Calculated properties

- orthorhombic C3 Nb2 Ta1 (space group Immm), -1.2% (100) biaxial strain: DFT-PBE distance from niobium to the furthest atom in its first coordination sphere 2.246 angstrom, ε<sub>zz</sub> (z normal to the (100) plane) 0.777 %
- Rb2TaNbO6 (space group Pmm2), at 10 GPa: DFT (r2SCAN) distance from niobium to the furthest atom in its first coordination sphere 2.062 angstrom, volumetric strain -6.685 %
- K2TaNbO6 (space group Amm2), +1.5% biaxial strain in the (001) plane: DFT-PBEsol distance from niobium to the furthest atom in its first coordination sphere 2.023 angstrom, ε<sub>zz</sub> (z normal to the (001) plane) -1.035 %
- monoclinic Nb1 O8 Ti3 (space group C2/m), +2.4% uniaxial strain parallel to [100]: DFT-PBE distance from niobium to the furthest atom in its first coordination sphere 2.032 angstrom, mean transverse normal strain -0.884 %
- monoclinic Nb1 O2 (space group C2/m), +1.5% (001) biaxial strain: DFT-PBE distance from niobium to the furthest atom in its first coordination sphere 2.582 angstrom, ε<sub>zz</sub> (z normal to the (001) plane) -1.064 %
- orthorhombic Mo1 N3 Nb1 Ti1 (space group Amm2), -1.6% (001) biaxial strain: DFT (r2SCAN) distance from niobium to the furthest atom in its first coordination sphere 2.180 angstrom, ε<sub>zz</sub> (z normal to the (001) plane) 0.838 %
- monoclinic Co7 Cu1 Nb4 (space group P2/m), +1.5% uniaxial strain parallel to [001]: DFT-PBE distance from niobium to the furthest atom in its first coordination sphere 2.999 angstrom, mean transverse normal strain -0.478 %
- Ta3NbC4 (space group Cmmm), -1.5% uniaxial strain along [001]: DFT-PBE distance from niobium to the furthest atom in its first coordination sphere 2.254 angstrom, mean transverse normal strain 0.354 %